Computed values

When Se2Br3Cl3 (P-1) is calculated with r2SCAN+D4, the net spin moment is 0.00 μ_B/atom.
When Cs2K7O3I3 (P4/mmm, #123) is calculated with r2SCAN+rVV10, the net spin moment is 0.00 μ_B/atom.
When Ni2P (Fm-3m) is calculated with r2SCAN, the net spin moment is 0.00 μ_B/atom.
When KHf2N3 (I4/mmm) is calculated with HSE06, the net spin moment is 0.00 μ_B/atom.
We ran r2SCAN on Hf3Sb (hafnium antimonide) (I-4, #82) and found that its net spin moment is 0.00 μ_B/atom.
We ran PBEsol on SrNiZnSi2 (strontium nickel zinc silicide) (I-4m2, #119) and found that its net spin moment is 0.00 μ_B/atom.
We ran r2SCAN on Ni4CuInGe (P4/mmm) and found that its net spin moment is 0.00 μ_B/atom.
When Rh3PtP2 (P-4m2) is calculated with r2SCAN, the net spin moment is 0.00 μ_B/atom.
When intermetallic BaMg2Sn2 (P4/nmm, #129) is calculated with r2SCAN, the net spin moment is 0.00 μ_B/atom.
We ran r2SCAN on intermetallic NaYIr4 (F-43m, #216) and found that its net spin moment is 0.15 μ_B/atom.
We ran r2SCAN+rVV10 on Sn2SeBr2 (Pmn21) and found that its net spin moment is 0.00 μ_B/atom.
We ran r2SCAN on MoPtAl (F-43m) (remark: the magnetic order is undecided) and found that its net spin moment is 0.32 μ_B/atom.